First-principles data

Crystal  Symmetry  Case  Theory  Remark  Result  measured
Sn2GeSeTe2  P3m1  Sb substituting for Sn (next to 6 Te), 1 in 8  RPBE  -  calculated HOMO-LUMO gap 0.000 eV  -
monoclinic SiGe  C2/m, no. 12  -  DFT (PBE)  -  a-axis length 13.15 angstrom; cell length b 3.969 angstrom; c-axis lattice parameter 11.22 angstrom; calculated density 3.786 g/cc; mean distance to the closest neighbouring atom 2.401 angstrom; conventional-cell β 115.2 degrees  -
L10 MnGa(110)  -  film thickness 3.8 Å  DFT (PBEsol)  doubtful: it includes the strain energy of another functional's geometry  surface energy σ 1.8 J m⁻²  -
orthorhombic InGa4As5(100)  Imm2, no. 44  film thickness 4.1 Å  WC  doubtful: it includes the strain energy of another functional's geometry  surface energy σ 0.5 J m⁻²  -
tetragonal RuCuAl4(100)  P4/nmm, no. 129  film thickness 10.3 Å  SevenNet-0 (machine-learned potential)  -  surface energy σ 1.1 J m⁻²  -
diamond (C)  -  -  PW91  -  calculated energy gap 4.2 eV  band gap = 5.5 eV (diamond, 300 K)
tetragonal TiNi2AuZn2  P4mm, no. 99  -  PET-OMat-S (machine-learned potential)  without LO-TO splitting  highest optical phonon frequency at Γ 228 cm^-1  -
ST12 Ge(001)  -  H-capped slab of thickness 5.3 Å  DFT (r2SCAN)  -  VBM depth below vacuum 5.4 eV  -
rhombohedral La2BiAlO6  R-3, no. 148  -  SevenNet-0 (machine-learned potential)  -  cell volume per atom 14 A^3/atom  -
MoSe2  -  neutral Mo_{Se} in a sheet, 36-atom simulation cell, biaxially strained in-plane by -1%  HSE06@PBE  doubtful  calculated largest gap near EF 1.295 eV  -
cubic Cd3ZnTe4  P-43m, no. 215  neutral Cd_{Zn}, supercell of 32 atoms  HSE06@PBE  -  calculated largest gap near EF 1.556 eV; calculated HOMO-LUMO gap 1.556 eV  -
rhombohedral Sn3Ge3C2  R3m, no. 160  -  DFT (PBEsol)  -  density of states within about 0.4 eV of the Fermi energy 0.455 states/eV per atom  -
triclinic Al4In2WO12  P1, no. 1  -  TPSS  doubtful: it includes the strain energy of another functional's geometry  excess enthalpy over a mechanical mixture of R-3 Al6WO12 and R-3 In6WO12 40.05 meV atom⁻¹  -
tetragonal YSc3InN5(110)  I4mm, no. 107  film thickness 4.6 Å  DFT (r2SCAN)  -  electron affinity χ 2.1 eV  -
orthorhombic AgPtGa8  C222, no. 21  -  DFT (LDA)  doubtful: it includes the strain energy of another functional's geometry  excess enthalpy over a mechanical mixture of Ccce PtGa4 and Ccce AgGa4 3.869 meV atom⁻¹  -
Zn3S2Se  R3m  (11-20) surface, 3.9 Å film  DFT (LDA)  doubtful: it includes the strain energy of another functional's geometry  surface energy σ 0.6 J m⁻²  -
In6As5Sb  Cm  (010) surface, 13.1 Å film  PET-OMAD-S (machine-learned potential)  -  surface energy σ 0.5 J m⁻²  -
B-type Sc2O3  -  N_{O} (site 2 of 5), site fraction 1/18  DFT (LDA)  doubtful: it includes the strain energy of another functional's geometry  ΔE_sub 5.4 eV  -
rock-salt CdTe  -  -  DFT (LDA)  -  a-axis length 5.945 angstrom; calculated density 7.587 g/cc; mean distance to the closest neighbouring atom 2.973 angstrom; mean Cd–neighbor distance (6 nearest neighbors) 2.973 angstrom  CdTe (F-43m): density = 5.854 g/cm³ (single crystal, 293 K)
tetragonal NiIn2  I4/mcm, no. 140  -  DFT (PBEsol)  -  lowest zone-center optical phonon frequency (negative if imaginary) 88.90 cm^-1  -
trigonal W2Ta2S3Te3Se2  P3m1, no. 156  -  rVV10  -  calculated density 8.270 g/cc; mean distance to the closest neighbouring atom 2.602 angstrom; a-axis length 3.454 angstrom; c-axis lattice parameter 26.56 angstrom; mean Se–neighbor distance (3 nearest neighbors) 2.594 angstrom; mean Te–neighbor distance (3 nearest neighbors) 2.796 angstrom  -
trigonal GeBiSb3Te7  P3m1, no. 156  neutral Sb_{i}, relative to the pure elements, supercell of 36 atoms  PET-OMat-S (machine-learned potential)  doubtful: it includes the strain energy of another functional's geometry  formation energy 1.9 eV  -
3R-MoSSe  -  -  DFT (LDA)  doubtful: it includes the strain energy of another functional's geometry  enthalpy of formation -0.9 eV per atom  -
trigonal Al2FeCo3  P-3m1, no. 164  -  DFT (PBE)  doubtful: it includes the strain energy of another functional's geometry  excess enthalpy over a mechanical mixture of Pm-3m FeCo and Pm-3m AlCo -7.060 meV atom⁻¹  -